1. α-cristobalite SiO₂(101) surface with 4.9 single silanol groups per nm², C atom (in C8H21HfN2O2; bonded to 2 H, O and C; one of 2 alike) of the adsorbed product of the step O-Hf(NEtMe)3* + glycol → O-Hf(NEtMe)2(OCH2CH2OH)* + HNEtMe (earlier: Hf(NEtMe)4 binds at O-H and loses NEtMe as HNEtMe), θ = 0.61 nm⁻²: r2SCAN+rVV10 (remark: the product may have lower forms) length of the C–H bond 1.10 angstrom, length of the C–O bond 1.39 angstrom, bond distance R(C–C) 1.51 angstrom, z − z(top heavy atom of the adsorbate-free surface) 3.1 angstrom